DFT results

* otherwise clean 2×1-reconstructed Si(001) under an in-plane strain of −3.0%, reaction H* + H* → H2(g) (recombinative desorption) at the two atoms of one dimer (Si-H and Si-H), lateral cell area of 2.22 nm²: r²SCAN+rVV10 zero-point correction to the activation barrier -0.10 eV, ΔZPE of reaction (to separated products) -0.16 eV